Simulation summary

Compound & Symmetry & Functional & Calculated band gap with spin-orbit coupling [eV] \\
\hline
La$_{2}$IrAu$_{3}$Ge$_{4}$ & P4mm & r²SCAN & 0.00 \\
HfPdPtAu & I-4m2 & r²SCAN & 0.00 \\
YAgAu$_{2}$ & Fm$\bar{3}$m & r²SCAN & 0.00 \\
Ti$_{2}$PtZn$_{2}$ & I4/mmm & r²SCAN & 0.00 \\
Nb$_{4}$W$_{3}$Mo$_{2}$ & P$\bar{3}$m1 & r²SCAN & 0.00 \\
Ta$_{4}$AuC$_{2}$P & P$\bar{6}$m2 & r²SCAN & 0.00 \\
K$_{4}$CePu$_{3}$O$_{12}$ & C2/m & r²SCAN+U & 1.15 \\
CaPt$_{2}$AlSn & P4/nmm & r²SCAN & 0.00 \\
V$_{6}$SnP & Pm$\bar{3}$ & r²SCAN & 0.00 \\
Ag$_{2}$Au$_{3}$Zn$_{7}$ & P2/m & r²SCAN & 0.00 \\
K$_{3}$Tl$_{4}$InBr$_{8}$ & R$\bar{3}$m & HSE & 2.34 \\
NiRh2Sn4 & C2/m & r²SCAN & 0.00 \\
SrCo$_{2}$Sn$_{8}$ & Cccm & r²SCAN & 0.00 \\
ZrIr$_{5}$ & Cmmm & r²SCAN & 0.00 \\
La$_{2}$NiAu$_{3}$Al$_{4}$ & P$\bar{4}$m2 & r²SCAN & 0.00 \\
HfSn$_{2}$ & Cmcm & r²SCAN & 0.00 \\